First-principles data

Sn₂MgBeAs₄ (I4̄) was studied in DFT-PBEsol, where its elastic Debye temperature equals 281.7 K.
Al₃NiRh₂Ti₂Hf (Amm2) was studied in DFT-PBEsol, where its elastic Debye temperature equals 424.4 K.
Within DFT-PBEsol, SnInAu (F4̄3m) is found to have an elastic Debye temperature of 152.4 K.
AlCuPt₂ (Cmmm) was studied in PET-OMAD-S (machine-learned potential), where its elastic Debye temperature equals 321.2 K.